DFT results

At the transition-state theory on r²SCAN+rVV10 (no better than guessing on published processes) level, the initial uptake of bis(ethylbenzene)molybdenum with no inhibitor on clean molybdenum (110) versus OH-terminated amorphous Ta2O5 (4.7 OH/nm²) (precursor at 10 Pa) (remark: this method missed its lab check on sticking probabilities; first steps on ideal surfaces, not a film's selectivity; one patch of a glass that a learned potential made; the limits are for a further step that takes 1 s or no time; the slab has a lower form; this approach missed its lab check on selectivity; uptake on Mo(110) may be too high; uptake on Ta2O5 may be too low) shows a lower limit of log10 of the uptake-rate ratio Mo(110)/Ta2O5 at 150 °C of 0.0, a lower limit of log10 of the uptake-rate ratio Mo(110)/Ta2O5 at 250 °C of 5.6, a lower limit of log10 of the uptake-rate ratio Mo(110)/Ta2O5 at 350 °C of 5.6, a maximum log10 ratio of uptake rates, Mo(110) over Ta2O5, at 150 °C (upper bound) of 10.5, a maximum log10 ratio of uptake rates, Mo(110) over Ta2O5, at 250 °C (upper bound) of 12.2 and a maximum log10 ratio of uptake rates, Mo(110) over Ta2O5, at 350 °C (upper bound) of 13.3.